DFT results

When N on O's site in amorphous In-Ga-Zn oxide (In:Ga:Zn = 2:2:1) (at an O site originally bonded to Ga at 1.83 Å, Ga at 1.99 Å, In at 2.14 Å, Fermi level at the conduction band minimum, against ½N2 and ½O2) is calculated with HISS (remark: a learned potential made the glass; not checked against measurements, and a related check on crystals missed; one site in one model), the E^f (q = +1) is 6.53 eV and the E^f (q = -1) is 3.68 eV.

When gaseous NiO is calculated with ωB97M-V//PBE0-D3(BJ), the ground-state spin multiplicity is 3.

When the reaction IrCl* → Ir* + Cl* on Ir(111) is calculated with harmonic transition-state theory on RPBE//rev-vdW-DF2, the base-10 logarithm of the forward reaction rate constant in s⁻¹ at 200 °C is -2.5, the base-10 logarithm of the forward reaction rate constant in s⁻¹ at 300 °C is 0.1, the base-10 logarithm of the forward reaction rate constant in s⁻¹ at 400 °C is 2.0 and the log10 of the reverse rate constant in s⁻¹ at 300 °C, per site at unit coverages is 11.5.

We ran LAK on r2SCAN geometries on a Zn atom (bonded to 4 O; 2.55 Å from the defect) at interstitial H (charge +1; as a hydroxyl; nearest metals Zn at 2.3 Å, Zn at 2.5 Å, Zn at 2.5 Å, In at 2.6 Å and Ga at 2.7 Å) in amorphous In-Ga-Zn oxide (In:Ga:Zn = 1:1:4) (remark: such values missed their lab check; a learned potential made the glass; the sign means little, as η is near 1) and found that its zinc-67 quadrupolar coupling C_Q is 15.4 MHz.

When the initial uptake of tetrakis(dimethylamido)zirconium with no inhibitor on TiN(111) with a monolayer of O occupying the next N sites and an H:O ratio of 1:3 in that layer, versus amorphous SiO$_2$ with 4.1 OH per nm² (P$_{prec}$ = 10 Pa) is calculated with transition-state theory on r2SCAN+rVV10 (no better than guessing on published processes) (remark: this method missed its lab check on sticking probabilities; first steps on ideal surfaces, not a film's selectivity; one patch of a glass that a learned potential made; the slab has a lower form; this approach missed its lab check on selectivity; uptake on SiO2 may be too high; uptake on oxidised TiN is rough), the log₁₀(r(oxidised TiN)/r(SiO$_2$)), T = 150 °C is 0.0, the log₁₀(r(oxidised TiN)/r(SiO$_2$)), T = 250 °C is 0.0 and the log₁₀(r(oxidised TiN)/r(SiO$_2$)), T = 350 °C is 0.0.

When the recoil ejection of O from the surface of fluorinated monoclinic HfO2(001), with 7.6 bridging F per nm² (outward normal impulse on the oxygen atom, bound to the surface via 3 hafnium neighbors and recessed 1.71 Å from the highest atom, 1.06 nm² simulation cell at 0 K) is calculated with HSE06 on r2SCAN geometries (remark: not checked against measurements), the vertical dissociation energy for removing a neutral oxygen atom at fixed geometry is 9.60 eV.

We ran HSE06 on monoclinic (P21/c) HfO2 with In on 12.5% of the cation sites and Ta on 12.5% of the cation sites (stress-free, one quasi-random Hf24In4Ta4O64 cell) (remark: not checked against measurements) and found that its calculated VBM–CBM gap (counting any defect levels) is 5.03 eV.

We ran PBE0-D3(BJ)//ωB97X-D3(BJ) on gaseous ZnMe(NEt2) (name: (diethylamido)(methyl)zinc) (remark: not checked against measurements; the ion is at best metastable) and found that its adiabatic electron affinity EA_ad is -0.38 eV and its anion vertical detachment energy is 0.65 eV.

When a Zn atom (bonded to 4 O; 3.88 Å from the defect) at interstitial H (charge -1; as a hydroxyl; nearest metals Zn at 2.4 Å, Zn at 2.5 Å, Ga at 2.5 Å, Ga at 2.5 Å and In at 2.8 Å) in am-InGaZnO$_4$ is calculated with HSE06 on r2SCAN geometries (remark: such values missed their lab check; a learned potential made the glass; metals trap two of the electrons, and in HSE06 such forms are almost never as stable as charge +1), the zinc-67 quadrupolar coupling C_Q is 15.8 MHz.

We ran RPBE on Te diffusion in fcc Ag (bulk) (remark: the same calculation in r2SCAN missed its lab check) and found that its Te_Ag–V_Ag pair migration barrier is 0.57 eV.

When one CO2 molecule in phosphosilicate glass with one P to eight Si (modelled as Si32P4O74) (at one cell's lowest site, centred 2.98 Å from the nearest atom of the undisturbed glass, closest contact C to O 2.97 Å) is calculated with PBE0-D3(BJ) on r2SCAN+rVV10 geometries (remark: not checked against measurements; the glass is a bond-switching model), the E$_{sol}$ (vs. free gas, < 0 if bound) is -0.46 eV.

We ran r2SCAN + T-matrix and Boltzmann transport on a Te-for-C substitution in zinc-blende SiC (net charge +1, 1 unpaired e⁻, 1E20 defects/cc, free-carrier scattering omitted) (remark: this method missed its lab check on dopants that give free carriers; leaves out scattering by the defect's spin or reorientation) and found that its average phonon-defect relaxation rate 1/τ at 2 THz, mass mismatch only is 1.5 ns⁻¹, its average phonon-defect relaxation rate 1/τ at 3 THz, mass mismatch only is 13 ns⁻¹, its average phonon-defect relaxation rate 1/τ at 4 THz, mass mismatch only is 110 ns⁻¹, its average phonon-defect relaxation rate 1/τ at 6 THz, mass mismatch only is 270 ns⁻¹, its average phonon-defect relaxation rate 1/τ at 8 THz, mass mismatch only is 79 ns⁻¹ and its average phonon-defect relaxation rate 1/τ at 12 THz, mass mismatch only is 75 ns⁻¹.

We ran HSE06 on r2SCAN+rVV10 geometries on charge-compensated Al-doped HfO$_2$, space group Pbcn (No. 60), 6.25% cation-site doping, 1.56% of O sites vacant (lattice-matched to the polar phase's (111) plane under +3% biaxial strain, own minimum-energy orientation, cation disorder from a single Hf$_{30}$Al$_2$O$_{63}$ SQS) (remark: not checked against measurements) and found that its energy difference ΔE w.r.t. the monoclinic (m) film is 1.7 meV per formula unit.

When the gas-phase ion-pair formation e⁻ + HfCp2(OH) → HfCp2⁺ + OH⁻ + e⁻ is calculated with PBE0-D3(BJ)//ωB97X-D3(BJ) (remark: not checked against measurements), the thermochemical onset at 0 K is 9.07 eV.

When the band of the Si-O stretch of OH bonded to Si (mixed with the motion of the slab's own bonds; the higher in wavenumber of 2 such; one mode per cell) at the reacting site after the step O-H* + MoOCl4 → O-MoOCl3* + HCl on alpha-cristobalite SiO$_2$ (101) surface carrying 4.9 × 10¹⁴ single silanols/cm² (computational cell 1.6 nm² in area) is calculated with r2SCAN+rVV10 (remark: such values missed their lab check in r2SCAN+rVV10; the product may have lower forms), the harmonic frequency is 974 cm^-1.

When the reaction C2H5S2* → C2H4S + S* + H* at a full inhibitor layer of 1,2-ethanedithiol (bound by ethanedithiol + NH2* → C2H5S2* + NH3; 3.4 per nm²) on a-Si$_3$N$_4$ surface bearing 4.3 NH$_2$ groups and 4.3 NH groups per nm² (1.16 nm² of surface per supercell) is calculated with ωB97M-V//r2SCAN+rVV10 (remark: r2SCAN+rVV10 missed its lab check on layers' densities and losses; its edge-sharing tetrahedra may be unusually reactive; one patch of a glass that a learned potential made; other bonds change too; the reference surface relaxed to a lower form; the slab has a lower form), the activation barrier is 2.55 eV, the E$_{rxn}$, adsorbed final state is 1.09 eV, the E$_{rxn}$, separated final state is 1.72 eV and the by-product desorption energy is 0.63 eV.

We ran PBEsol on Sn on Si's site in diamond cubic Si (Fd-3m) (neutral) and found that its isotropic on-site force constant of Sn is 12.0 eV/Å².

When the aqueous cleavage of the Hf-N bond of Hf(NH2)3-NHHf(NH2)3 (a cluster model of a nitrogen-rich nitride of Hf) by HCl (3 further explicit waters, etchant at 1 mol/L, its parts already together, a path on which the metal first binds the new group) is calculated with ωB97M-V/SMD//B3LYP-D4 (remark: this method missed its lab check; the vibrations don't confirm a saddle; includes the metal's uptake of water; the metal may hold too few waters; forms with a further bridge, which can be much lower, were left out), the electronic energy of TS1 (Hf–Cl bond formation) relative to the isolated reactants is -532.9 kJ mol⁻¹.

We ran HSE06 + Boltzmann transport with a constant mean free path on Ga$_2$IrLi (Fm$\bar{3}$m) (after r2SCAN structural relaxation) (remark: the same calculation in r2SCAN missed its lab check) and found that its Hall carrier concentration n$_H$ at 295 K (from the magnitude of the mean R$_H$) is 10.8 ×10²² cm⁻³ and its Hall mobility μ$_H$ at 295 K per nanometer of mean free path is 0.687 cm2/V·s.

We ran RPBE on a Pt-for-vanadium substitution in VSi$_2$ (P6$_2$22) (remark: not checked against measurements) and found that its E$_f$ − E$_f$,min for Pt sites, V-rich limit bounded by zero native defect formation energy is 1.30 eV, its E$_f$ − E$_f$,min for Pt sites, Si-rich limit bounded by zero native defect formation energy is 0.00 eV and its formation energy relative to the most stable Pt site, at the midpoint of the chemical potential range is 0.00 eV.

When the gas-phase dissociative ionization e⁻ + c-C4H7F → C4H6F (SMILES F[C]1CCC1) + H⁺ + 2 e⁻ (parent molecule: fluorocyclobutane) is calculated with CCSD(T)//ωB97X-D3(BJ), the thermochemical onset at 0 K is 17.84 eV.

When gaseous MoHCl3⁻ (quartet, anion of: trichlorohydridomolybdenum) is calculated with ωB97X-D3(BJ), the Hirshfeld charge on Mo is 0.35 e, the Hirshfeld charge on H is -0.16 e, the least positive Hirshfeld charge at a single Cl center is -0.42 e, the maximum Hirshfeld atomic charge q$_{max}$(Cl) is -0.36 e, the Hirshfeld N$_α$ − N$_β$ for the Mo atom is 2.57 and the Hirshfeld N$_α$ − N$_β$ for the H atom is 0.02.

When GeH4 adsorbed on H-terminated Si$_{0.5}$Ge$_{0.5}$(100)-(2×1) (one H per dimer atom) (1.22 nm² of surface per supercell) is calculated with r2SCAN+rVV10 (remark: one random arrangement of the alloy), the supercell dipole moment change due to adsorption, positive when the positive end points to the vacuum is 0.01 e Å, the zero-point energy (ZPE) contribution to the adsorption energy is 0.03 eV and the entropy of adsorption in the harmonic approximation at 250 °C and 1 bar is -111 J/(mol K).

We ran optB88-vdW//rev-vdW-DF2 on the reaction Rh(C2H4)2Cp(g) + 5/2 CH3OH(g) → Rh(s) + 2 C2H4(g) + 5/2 HCHO(g) + 5/2 C2H2(g) + 5/2 H2(g) (remark: this method missed its lab check, putting depositions too far uphill) and found that its electronic energy change of the reaction, ΔE is 8.13 eV, its Δ$_r$G at 200 °C, p$_i$ = 1 bar for every gas is 2.94 eV, its Δ$_r$G at 300 °C, p$_i$ = 1 bar for every gas is 2.06 eV and its Δ$_r$G at 400 °C, p$_i$ = 1 bar for every gas is 1.18 eV.

When a Ga atom (bonded to 4 O and 1 H; to 5 O without the defect; 2.08 Å from the defect) at an O vacancy holding one H (charge +1; as H on metal; the missing O was bonded to 2 In and 2 Ga; nearest metals In at 2.2 Å, Ga at 2.4 Å, Ga at 2.4 Å, In at 2.8 Å and Ga at 3.4 Å) in indium gallium oxide (amorphous, 1 In per 1 Ga) is calculated with r2SCAN (remark: such values missed their lab check; a learned potential made the glass), the NQCC C_Q for Ga-71 is 21.7 MHz and the asymmetry η$_Q$ of the quadrupole coupling tensor is 0.69.

We ran harmonic transition-state theory on optB88-vdW//rev-vdW-DF2 on splitting of CCHCHCCCH$_2$CH$_2$CO* into co-products CCH$_2$CH$_2$CO* and CCHCHC* on the (0001) face of ruthenium (remark: the same calculation in rev-vdW-DF2 missed its lab check on barriers) and found that its base-10 logarithm of the forward reaction rate constant in s⁻¹ at 200 °C is 7.2, its base-10 logarithm of the forward reaction rate constant in s⁻¹ at 300 °C is 8.2, its base-10 logarithm of the forward reaction rate constant in s⁻¹ at 400 °C is 8.9 and its log10 of the reverse rate constant in s⁻¹ at 300 °C, per site at unit coverages is 1.8.

When the ligand transfer F* + Zn(CH3)2 → CH3* + ZnF(CH3), which hands CH3 to a top Al atom (originally bonded to 3 O and 3 F) on α-Al$_2$O$_3$(0001) slab with a fluorinated surface holding 15.3 F per nm² (periodic surface cell, 1.37 nm² in area) is calculated with transition-state theory on r2SCAN+rVV10 (remark: this method missed its lab check on barriers; a surface atom is also pulled from its site; the products lie above the transition state), the log10 of the rate of passing over the activation barrier in s⁻¹ per available site, gas reactant at 1 Torr, 150 °C is -16.6, the log10 of the rate of passing over the activation barrier in s⁻¹ per available site, gas reactant at 1 Torr, 250 °C is -13.0, the log10 of the rate of passing over the activation barrier in s⁻¹ per available site, gas reactant at 1 Torr, 350 °C is -10.5, the log10 of the first-order rate constant in s⁻¹ for reaction of the adsorbed reactant at 150 °C is -8.8, the log10 of the first-order rate constant in s⁻¹ for reaction of the adsorbed reactant at 250 °C is -4.7 and the log10 of the first-order rate constant in s⁻¹ for reaction of the adsorbed reactant at 350 °C is -1.9.

When an O atom (bonded to 2 In, 1 Ga and 1 Zn; 2.78 Å from the defect) at an O vacancy (charge 0; the missing O was bonded to 1 In, 1 Ga and 2 Zn; nearest metals Zn at 1.5 Å, Ga at 1.7 Å, In at 1.9 Å, Zn at 2.6 Å and Zn at 3.6 Å) in amorphous In-Ga-Zn oxide (In:Ga:Zn = 2:1:2) is calculated with HSE06 on r2SCAN geometries (remark: such values missed their lab check; a learned potential made the glass), the oxygen-17 quadrupolar coupling C_Q is -3.94 MHz.

We ran B3LYP-D4/C-PCM with 12 explicit outer waters on [In(NH$_2$OH)(OH)(H$_2$O)$_4$]²⁺(aq) (octahedral, singlet, ligand bound by 1 O on N, protonated at amine N; ligand, in any protonation state: hydroxylamine) and found that its mean bond length from In to the ligand's O on N is 2.200 Å, its mean In–O(hydroxo) distance is 2.100 Å, its mean In–O(H2O) bond length is 2.227 Å, its no. of H-bonds donated to outer H₂O is 10 and its number of hydrogen bonds accepted from outer-sphere water molecules is 2.

We ran rev-vdW-DF2 on MoOF$_4$* dissociation to MoF$_4$* + O* at the (110) surface of molybdenum (remark: the barrier may be too low, as DFT didn't follow the whole path; it probably has a faster way to split) and found that its Mo-O bond length in the transition state (breaking bond) is 2.60 Å, its modulus of the imaginary harmonic frequency of the transition structure on a rigid slab is 48 cm^-1, its Q$_{ads}$^TS (Bader, net) is -2.12 e and its zero-point vibrational energy correction to the forward reaction barrier is -0.01 eV.

When an isolated Mn⁰–Tc⁰ atom pair (lowest-energy state found, separate α and β spatial orbitals) is calculated with scalar-relativistic Hartree-Fock (remark: unlike r2SCAN's), the net number of unpaired electrons at 1 Å is 0.00 and the net number of unpaired electrons at 1.1 Å is 0.00.

We ran HISS on a Cr-for-In substitution in bixbyite In$_2$O$_3$ (6-fold O-coordinated In site, mean distance 2.19 Å, total magnetic moment 2 μB for q = +1 and 3 μB for q = 0, metastable configuration for q = 0) (remark: such barriers missed their lab check, and real ones can be far lower) and found that its classical electron capture barrier at charge +1 from the configuration coordinate diagram is 0.09 eV and its Marcus barrier for electron capture in charge state +1 is 0.12 eV.